DFT results

Task: estimate the DFT-PBEsol result for interstitial In in zircon-type ZrSiO₄ (in the lowest form on its migration path) (remark: not checked against measurements).
Answer: lowest principal value of the force dipole tensor at defect charge q = +1, Fermi level at the top of the valence band (positive when it dilates the crystal) 13.2 eV, intermediate principal value of the elastic dipole tensor (positive = expansive) for charge state +1, Fermi level at the VBM 21.5 eV and P_max(q = +1, EF = E_VBM), largest eigenvalue of the elastic dipole tensor (positive = expansion) 33.3 eV

Task: estimate the DD-r2SCAN result for interstitial N complexed with a P dopant on a Si site in 4H-carborundum (in its lowest form at each charge) (remark: the pair may not be bound; not checked against measurements).
Answer: lowest principal value of the force dipole tensor at defect charge q = +2, Fermi level at the top of the valence band (positive when it dilates the crystal) 1.8 eV, intermediate principal value of the elastic dipole tensor (positive = expansive) for charge state +2, Fermi level at the VBM 7.5 eV and P_max(q = +2, EF = E_VBM), largest eigenvalue of the elastic dipole tensor (positive = expansion) 26.6 eV

Task: estimate the DD-r2SCAN result for interstitial H complexed with an Al dopant on a Si site in orthorhombic disilicon dinitride oxide (space group No. 36) (in its lowest form at each charge) (remark: not checked against measurements).
Answer: lowest eigenvalue of the elastic dipole tensor in charge state 0 (positive for lattice expansion) 1.2 eV, intermediate eigenvalue of the elastic dipole tensor in charge state 0 (positive for lattice expansion) 4.4 eV and largest eigenvalue of the defect force-dipole tensor at charge 0 (positive when the defect expands the lattice) 6.4 eV

Q: What does DD-r2SCAN give for an Y dopant on a Hf site complexed with a Mg dopant on a Hf site in baddeleyite-type hafnium(IV) oxide (in its lowest form at each charge) (remark: the supercell may bias an open shell's anisotropy; not checked against measurements)?
A: The lowest eigenvalue of the elastic dipole tensor in charge state 0 (positive for lattice expansion) is 4.0 eV, the intermediate eigenvalue of the elastic dipole tensor in charge state 0 (positive for lattice expansion) is 8.2 eV and the largest eigenvalue of the defect force-dipole tensor at charge 0 (positive when the defect expands the lattice) is 15.2 eV.

Task: estimate the DD-r2SCAN result for Al on Zr's site next to C on O's site in monoclinic ZrO2 (space group P21/c) (in its lowest form at each charge) (remark: not checked against measurements).
Answer: lowest principal value of the force dipole tensor at defect charge q = +1, Fermi level at the top of the valence band (positive when it dilates the crystal) -8.6 eV, intermediate principal value of the elastic dipole tensor (positive = expansive) for charge state +1, Fermi level at the VBM -3.1 eV and P_max(q = +1, EF = E_VBM), largest eigenvalue of the elastic dipole tensor (positive = expansion) 8.2 eV

Task: estimate the DFT-HSE06 result for Ga on Al's site next to N on O's site in theta-Al2O3 (space group C2/m) (in its lowest form at each charge) (remark: not checked against measurements).
Answer: lowest principal value of the force dipole tensor at defect charge q = -1, Fermi level at the top of the valence band (positive when it dilates the crystal) 6.4 eV, intermediate principal value of the elastic dipole tensor (positive = expansive) for charge state -1, Fermi level at the VBM 7.6 eV and P_max(q = -1, EF = E_VBM), largest eigenvalue of the elastic dipole tensor (positive = expansion) 8.7 eV

Task: estimate the DD-r2SCAN result for B on Ga's site next to Mn on Ga's site in wurtzite GaN (space group P63mc) (in its lowest form at each charge) (remark: not checked against measurements).
Answer: lowest principal value of the force dipole tensor at defect charge q = -1, Fermi level at the top of the valence band (positive when it dilates the crystal) -13.4 eV, intermediate principal value of the elastic dipole tensor (positive = expansive) for charge state -1, Fermi level at the VBM -10.1 eV and P_max(q = -1, EF = E_VBM), largest eigenvalue of the elastic dipole tensor (positive = expansion) -9.9 eV

Q: What does DFT-HSE06 give for Sc on Al's site next to interstitial N in wurtzite AlN (space group P63mc) (in its lowest form at each charge) (remark: not checked against measurements)?
A: The lowest eigenvalue of the elastic dipole tensor in charge state 0 (positive for lattice expansion) is 14.7 eV, the intermediate eigenvalue of the elastic dipole tensor in charge state 0 (positive for lattice expansion) is 22.4 eV and the largest eigenvalue of the defect force-dipole tensor at charge 0 (positive when the defect expands the lattice) is 28.1 eV.

Task: estimate the DFT-HSE06 result for an Au dopant on a Si site in alpha-quartz silicon(IV) oxide (in its lowest form at each charge) (remark: the supercell may bias an open shell's anisotropy; depends on the cell's size; not checked against measurements).
Answer: lowest eigenvalue of the elastic dipole tensor in charge state 0 (positive for lattice expansion) -4.7 eV, intermediate eigenvalue of the elastic dipole tensor in charge state 0 (positive for lattice expansion) 6.6 eV and largest eigenvalue of the defect force-dipole tensor at charge 0 (positive when the defect expands the lattice) 16.0 eV